First-principles data

According to r2SCAN, tetragonal TaIr$_{2}$Pd in No. 123 has a Pd quadrupolar coupling constant C$_{Q}$ (absolute value) of 35.0 MHz and a highest ν$_{NQR}$(Pd) of 10.5 MHz. According to r2SCAN, triclinic Li$_{3}$BP$_{2}$O$_{8}$ in No. 2 has an energy separation between the two highest valence bands of 0.00 eV. At the r2SCAN level, orthorhombic Ag$_{2}$SeO$_{4}$ in No. 70 shows a 4d-projected electron count per Ag site in the occupied bands of 9.9, an Ag 4d-band center vs. VBM (occupied states) of -1.60 eV, a 4p-projected electron count per Se site in the occupied bands of 1.4, a Se 4p-band center vs. VBM (occupied states) of -6.85 eV, a 2p-projected electron count per O site in the occupied bands of 4.9 and an O 2p-band center vs. VBM (occupied states) of -3.93 eV. At the r²SCAN+U level, cubic MoP$_{2}$O$_{7}$ in No. 205 shows a bandgap pressure coefficient α$_{P}$ of 17.5 meV/GPa, a calculated volumetric deformation potential of the energy gap of -2.09 eV, a calculated dE_g^dir/d ln V of -2.75 eV, a d(log moment)/d(log volume) of 0.06 and an inverse volume compressibility of 119 GPa. At the r2SCAN level, hexagonal ZrCr$_{3}$Ge$_{2}$ in No. 194 shows a volume per atom of 15.7 Å³ per atom. According to r2SCAN, orthorhombic V$_{12}$WSi$_{3}$ in No. 47 has a vanadium 3d density of states at the Fermi energy per eV per vanadium atom of 1.07, a tungsten 5d density of states at the Fermi energy per eV per tungsten atom of 0.21 and a silicon 3p density of states at the Fermi energy per eV per silicon atom of 0.12. At the r2SCAN level, orthorhombic PtCu$_{4}$Zn$_{3}$ in No. 51 shows a bare conduction-electron plasma energy E$_{p}$ of 6.57 eV, a lowest principal unscreened plasma frequency of 6.14 eV, an energy of the lowest-lying plasmon of 12.02 eV, a −ε$_{1}$/ε$_{2}$ at 633 nm of 1.6, a total solar absorptance of an opaque surface of 23 % and a VLT (10 nm film) of 35 %. According to r2SCAN, hexagonal LiAtO$_{3}$ in No. 173 has an electron effective mass in the ab plane of 0.58 mₑ and an electron effective mass along the c axis of 0.66 mₑ. According to r²SCAN shifted to the HSE06 gap, Na3AlO3 in P21/c has a direct absorption onset at α = 1 μm⁻¹ of 4.97 eV, a calculated absorption edge offset above E$_{g}$ of 0.50 eV, a direct absorption onset at α = 10 μm⁻¹ of 5.54 eV, an α at 589 nm (direct transitions only) of 0.00 per μm and an ideal PCE at 0.5 μm absorber thickness (direct transitions only) of 0.0 %. According to r²SCAN + spin-orbit coupling, triclinic PtH$_{2}$Br$_{4}$ in No. 2 has a VB spin splitting of 0.00 meV, a k-linear spin-splitting coefficient of the valence band of 0.00 eV Å, a magnitude of the conduction-band spin splitting of 0.00 meV and a coefficient α of the linear-in-k spin splitting in the conduction band of 0.00 eV Å. At the r2SCAN level, monoclinic Ti$_{3}$TaC in No. 12 shows an average Bader charge of Ti of 1.19 e, an average Bader charge of Ta of -1.33 e and an average Bader charge of C of -2.25 e. According to r²SCAN+rVV10, cubic In$_{7}$Cl$_{9}$ in No. 205 has an energy separation between the two highest valence bands of 0.00 eV.